First-principles data

- In6Mg2Sr (No. 71): DFT-PBEsol calculated electronic band gap 0.00 eV
- As2Se3 (P-3m1): HISS calculated electronic band gap 1.18 eV; vs experiment: As2Se3 (amorphous): optical gap = 1.8 eV (approximate)